DFT results

Calculations on a Sn atom (in C4H13N2OSn; bonded to 2 N and O, and to 2 O of the surface) of the adsorbed product of the step O-Sn(NMe2)3* + H2O → O-Sn(NMe2)2(OH)* + HNMe2 (earlier: Sn(NMe2)4 binds at O-H and loses NMe2 as HNMe2) on hydroxylated w-ZnO(0001) with a bridging OH coverage of 5.6 nm⁻² (adsorbed at an areal density of 0.92/nm²) with HSE06 ΔSCF on r2SCAN+rVV10 geometries (remark: not checked against measurements; the slab has an unscreened polarization field; the product may have lower forms) yield a ΔEB(Sn 3d5/2) relative to Sn bonded to 4 N in gas-phase TDMASn of -2.20 eV.
Calculations on a Sn atom (in C4H13N2OSn; bonded to 2 N and O, and to 3 O of the surface) of the adsorbed product of the step O-Sn(NMe2)3* + H2O → O-Sn(NMe2)2(OH)* + HNMe2 (earlier: Sn(NMe2)4 binds at O-H and loses NMe2 as HNMe2) on hydroxylated β-Ga2O3(010) surface with 5.8 terminal and 5.8 bridging OH groups per nm² (adsorbed at an areal density of 0.73/nm²) with PBEsol ΔSCF on r2SCAN+rVV10 geometries (remark: not checked against measurements; the product may have lower forms) yield a ΔEB(Sn 3d5/2) relative to Sn bonded to 4 N in gas-phase TDMASn of 0.07 eV.
With r2SCAN ΔSCF on r2SCAN+rVV10 geometries, we obtain for a surface Sn atom (bonded to 5 O, and to O of the adsorbate; 1.9 Å below the adsorbate-free surface's top heavy atom) beside the adsorbed product of the step OH* + H2O2 → OOH* + H2O on hydroxylated rutile SnO2(110) with terminal OH groups at 4.7 per nm² and bridging OH groups at 4.7 per nm² (adsorbed at an areal density of 0.78/nm²) (remark: its lab check passed, but had no case like this; the product may have lower forms) a Sn 3d5/2 binding energy shift relative to the substrate peak of 0.00 eV, an initial-state Sn 3d5/2 chemical shift referenced to the substrate signal of -0.13 eV and a screening component of the substrate-referenced tin 3d5/2 binding-energy shift of 0.13 eV.
Calculations on a Sn atom (bonded to 4 N, and to N of the surface) of intact adsorbed Sn(NMe2)4 on adsorbate-free cubic-phase TaN(100) with structural distortion (adsorbed at an areal density of 0.65/nm²) with PBEsol ΔSCF on r2SCAN+rVV10 geometries (remark: not checked against measurements; the thin slab distorts; the surface is metastable, as it has a lower form; the slab is probably too thin, so it may be 0.4 eV off; at best metastable, as a reacted form is lower) yield a core-level Sn 3d5/2 binding-energy shift (relative to Sn bonded to 4 N in gaseous Sn(NMe2)4, after adding the adsorbate-free surface's work function) of -1.40 eV.